Calculated properties

compound, system, functional, remark, "activation energy for diffusion, from the most stable site to the top of the easiest path through the glass [eV]"
non-crystalline HfO₂, "one Ne atom, diffusion bottleneck in a single cell, its center 1.56 Å from the closest atom of the guest-free glass, closest contact d(Ne–O) = 2.21 Å", r2SCAN+rVV10, not checked against measurements; a learned potential made the glass; bonds of the glass change; the gas only turns or shifts at the saddle; a structure isn't fully relaxed, 2.14
non-crystalline Ga₂O₃, "one H2 molecule, single-cell bottleneck in a ring containing 4 gallium and 4 oxygen atoms, center-to-nearest-atom distance 1.98 Å in the pristine glass, closest approach 1.89 Å between H and O", r2SCAN on r2SCAN+rVV10 geometries, "not checked against measurements; a learned potential made the glass; for the intact gas, which may also react with the glass; a lower site may be missing", 1.22